Simulation summary

With r2SCAN+rVV10, we obtain for BCl3 adsorbed on methyl-terminated amorphous SiO2 with residual OH (2.8 Si-CH3 and 1.4 OH per nm²), a model of SiOCH (surface cell area 1.45 nm²) (remark: one patch of a glass that a learned potential made; the slab may have a lower form) a change in the cell's dipole moment on adsorption (positive if its positive end points outward) of -0.42 e Å, a zero-point energy (ZPE) contribution to the adsorption energy of 0.04 eV and a harmonic adsorption entropy at 250 °C and 1 bar of -169 J/(mol K).

Calculations on tricarbonyl(trimethylenemethane)ruthenium adsorbed on OH/NH-covered β-Si3N4(0001), with 6.0 OH nm⁻² and 6.0 NH nm⁻² (surface cell area 1.50 nm²) with r2SCAN+rVV10 (remark: the slab has a lower form) yield a change in the cell's dipole moment on adsorption (positive if its positive end points outward) of 0.48 e Å, a zero-point energy (ZPE) contribution to the adsorption energy of 0.02 eV and a harmonic adsorption entropy at 250 °C and 1 bar of -179 J/(mol K).

Calculations on tetrakis(dimethylamido)molybdenum adsorbed on bare Cu(111) (0.88 nm² cell) with r2SCAN+rVV10 (remark: crowded by its periodic images) yield a change in the cell's dipole moment on adsorption (positive if its positive end points outward) of 0.92 e Å, an adsorption-induced work function change of -1.89 eV, a zero-point energy (ZPE) contribution to the adsorption energy of 0.07 eV and a harmonic adsorption entropy at 250 °C and 1 bar of -262 J/(mol K).

Calculations on pyrrole adsorbed on a-HfO2 with a surface OH coverage of 6.7 per nm² (surface cell area 1.19 nm²) with r2SCAN+rVV10 (remark: one patch of a glass that a learned potential made) yield a change in the cell's dipole moment on adsorption (positive if its positive end points outward) of 0.11 e Å, a zero-point energy (ZPE) contribution to the adsorption energy of 0.05 eV and a harmonic adsorption entropy at 250 °C and 1 bar of -161 J/(mol K).